formula	space group	case	functional	remark	result
orthorhombic WPt5(010) slab	No. 65	film thickness 5.9 Å	HSE12s	-	mean density of states in a window of roughly ±0.2 eV centred on E_F 0.915 states/eV per atom
orthorhombic CuZn2Al(100) slab	No. 59	film thickness 4.3 Å	r2SCAN meta-GGA	-	mean density of states in a window of roughly ±0.2 eV centred on E_F 0.345 states/eV per atom
orthorhombic Al2B3As3Sb2	No. 44	-	DFT (PBEsol)	-	mean density of states in a window of roughly ±0.2 eV centred on E_F 0.219 states/eV per atom
monoclinic Hf4S(001) slab	No. 13	film thickness 11.4 Å	r²SCAN+rVV10	-	mean density of states in a window of roughly ±0.2 eV centred on E_F 0.983 states/eV per atom
monoclinic TiVSi4(001) slab	No. 12	film thickness 14.2 Å	DFT (PBEsol)	-	mean density of states in a window of roughly ±0.2 eV centred on E_F 0.419 states/eV per atom
YGa4	Imma	-	r²SCAN+SOC	doubtful	mean density of states in a window of roughly ±0.2 eV centred on E_F 0.299 states/eV per atom
trigonal MoCrC	No. 156	-	DFT (PBEsol)	-	mean density of states in a window of roughly ±0.2 eV centred on E_F 0.638 states/eV per atom; ⟨v_F⟩ 4.357 10⁵ m/s; modulus of rigidity (Hill average) 151.7 GPa; E_VRH 385.1 GPa; elastic constant C11 510.1 GPa; elastic constant C12 135.4 GPa
monoclinic VNiGe(001) slab	No. 11	film thickness 20.1 Å	r2SCAN meta-GGA	-	mean density of states in a window of roughly ±0.2 eV centred on E_F 0.654 states/eV per atom
tetragonal WVO4(100) slab	No. 113	film thickness 9.4 Å	DFT (PBEsol)	doubtful: the cell isn't fully relaxed	mean density of states in a window of roughly ±0.2 eV centred on E_F 0.381 states/eV per atom
TaNbSn	I4mm	(100) surface, 3.5 Å film	DFT-LDA	doubtful	mean density of states in a window of roughly ±0.2 eV centred on E_F 0.943 states/eV per atom
orthorhombic Ca2Zn3(100) slab	No. 71	film thickness 6.6 Å	DFT (PBEsol)	-	mean density of states in a window of roughly ±0.2 eV centred on E_F 0.668 states/eV per atom
cubic YScAgCu	No. 216	-	DFT (PBEsol)	-	mean density of states in a window of roughly ±0.2 eV centred on E_F 0.692 states/eV per atom; modulus of rigidity (Hill average) 30.51 GPa; E_VRH 81.75 GPa; elastic constant C11 125.8 GPa; elastic constant C12 64.57 GPa; elastic constant C44 30.43 GPa
tetragonal IrPt8(001) slab	No. 139	film thickness 3.9 Å	DFT (PBEsol)	-	mean density of states in a window of roughly ±0.2 eV centred on E_F 1.434 states/eV per atom
ZrCrB	P4/nmm	(001) surface, 6.7 Å film	DFT (PBEsol)	-	mean density of states in a window of roughly ±0.2 eV centred on E_F 0.888 states/eV per atom
tetragonal Cu4As	No. 87	-	DFT (PBEsol)	-	mean density of states in a window of roughly ±0.2 eV centred on E_F 0.296 states/eV per atom; modulus of rigidity (Hill average) 38.04 GPa; E_VRH 104.8 GPa; elastic constant C11 189.3 GPa; elastic constant C12 118.3 GPa; elastic constant C13 122.4 GPa
cubic Sb5Se8(001) slab	No. 216	film thickness 11.7 Å	DFT (PBEsol)	-	mean density of states in a window of roughly ±0.2 eV centred on E_F 0.339 states/eV per atom
rhombohedral NbNi3(0001) slab	No. 166	film thickness 6.4 Å	EV93	-	mean density of states in a window of roughly ±0.2 eV centred on E_F 0.657 states/eV per atom
tetragonal ordered SrMg0.5Zn0.5(110) slab	No. 123	film thickness 11.0 Å	DFT (PBEsol)	doubtful	mean density of states in a window of roughly ±0.2 eV centred on E_F 0.959 states/eV per atom
tetragonal Fe2TlS2	No. 139	-	r2SCAN meta-GGA	-	mean density of states in a window of roughly ±0.2 eV centred on E_F 0.314 states/eV per atom
monoclinic Y6CSe3S2(010) slab	No. 12	film thickness 17.4 Å	DFT-LDA	-	mean density of states in a window of roughly ±0.2 eV centred on E_F 0.514 states/eV per atom
monoclinic YPt2In(100) slab	No. 11	film thickness 10.5 Å	HSE06 hybrid DFT	doubtful	mean density of states in a window of roughly ±0.2 eV centred on E_F 0.410 states/eV per atom
orthorhombic BaAu(100) slab	No. 62	film thickness 4.1 Å	optB88-vdW	doubtful	mean density of states in a window of roughly ±0.2 eV centred on E_F 1.388 states/eV per atom
Hf3Pt2PdZnIn2	Amm2	(010) surface, 6.4 Å film	HSE03	-	mean density of states in a window of roughly ±0.2 eV centred on E_F 0.910 states/eV per atom
hexagonal Ti2PtNiAl2(11-20) slab	No. 187	film thickness 8.7 Å	SOGGA	-	mean density of states in a window of roughly ±0.2 eV centred on E_F 1.016 states/eV per atom
tetragonal Pd4AuZn5(110) slab	No. 123	film thickness 6.1 Å	optB88-vdW	doubtful	mean density of states in a window of roughly ±0.2 eV centred on E_F 0.301 states/eV per atom
cubic IrRh3(111) slab	No. 221	film thickness 6.6 Å	r2SCAN meta-GGA	-	mean density of states in a window of roughly ±0.2 eV centred on E_F 1.560 states/eV per atom
VMo3	-	(010)-cut slab, thickness ≈ 9 Å, indexed as {110} in the underlying cubic cell, Nb substituted for the outermost V	HSE06 hybrid DFT	doubtful	mean density of states in a window of roughly ±0.2 eV centred on E_F 0.565 states/eV per atom
hexagonal Mg3Y3PtSi2(10-10) slab	No. 189	film thickness 12.4 Å	DFT (PBEsol)	-	mean density of states in a window of roughly ±0.2 eV centred on E_F 0.478 states/eV per atom
monoclinic Ir3Ni7(100) slab	No. 12	film thickness 12.6 Å	HSE06 hybrid DFT	-	mean density of states in a window of roughly ±0.2 eV centred on E_F 0.728 states/eV per atom
tetragonal HfPd2Cu	No. 139	-	r2SCAN meta-GGA	-	mean density of states in a window of roughly ±0.2 eV centred on E_F 0.361 states/eV per atom; ⟨v_F⟩ 5.621 10⁵ m/s
tetragonal ScTa2Ga4(101) slab	No. 139	film thickness 12.6 Å	r²SCAN-L	-	mean density of states in a window of roughly ±0.2 eV centred on E_F 0.549 states/eV per atom
tetragonal TiAu2(101) slab	No. 139	film thickness 12.7 Å	DFT (PBEsol)	-	mean density of states in a window of roughly ±0.2 eV centred on E_F 0.894 states/eV per atom; degree of spin polarisation around E_F 18.33 %; maximum atom-resolved spin moment 0.322 Bohr magnetons